{"formula": "BH2OC(CH3)(CHC(CH3)(O))(a) → BHOC(CH3)(CHC(CH3)(O))(a) + H(a) on molybdenum(110)", "xc": "optB88-vdW//rev-vdW-DF2", "remark": "the same calculation in rev-vdW-DF2 missed its lab check; a lower, chelated state may have been missed", "reaction barrier measured from the adsorbed reactant [eV]": 0.31}